| Crystal | Symmetry | System | Functional | Result |
|---|---|---|---|---|
| Ba₂SrB₂O₆ | C2/m, no. 12 | point defect Cuᵢ[0], simulation box of 33 atoms | HSE | calculated maximum bandgap in the neighbourhood of the Fermi energy 4.289 eV; calculated energy of the lowest unoccupied state relative to the highest occupied state 0.177 eV; total spin moment m_s of the cell 1 μ_B; maximum site-projected spin moment 0.039 μ_B |
| Mg₃Zn₄O₇ | Imm2, no. 44 | point defect V_Zn[0] (site 1 of 2), simulation box of 28 atoms | RS-DDH | calculated maximum bandgap in the neighbourhood of the Fermi energy 1.866 eV; total spin moment m_s of the cell 2 μ_B; maximum site-projected spin moment 0.452 μ_B |